Computed values

Within r²SCAN+rVV10, monoclinic Cr2 Ge1 K2 Se6 (space group C2/m, #12) is found to have a hole effective mass along [010] of 0.41 m₀ and an a-axis hole mass m_h,a of 0.93 m₀.
Hf2Ni3AgAl2 (space group P3m1) was studied in r²SCAN, where its 5d orbital population per Hf atom (occupied states) equals 3.1, its E_F-referenced center of mass of the occupied Hf 5d partial DOS equals -2.58 eV, its 3d orbital population per Ni atom (occupied states) equals 8.8, its E_F-referenced center of mass of the occupied Ni 3d partial DOS equals -2.25 eV, its 4d orbital population per Ag atom (occupied states) equals 9.6 and its E_F-referenced center of mass of the occupied Ag 4d partial DOS equals -5.99 eV.
tetragonal Co1 Mn1 P2 Zr1 (space group I-4m2, #119) was studied in r²SCAN, where its EFG V_zz (P) equals 4.71 ×10²¹ V/m² and its EFG asymmetry parameter η at the P site equals 0.59.
Within r²SCAN, tetragonal Co4 Si2 Zr1 (space group P42/mnm, #136) is found to have a total magnetic moment per atom of 0.83 μB per atom.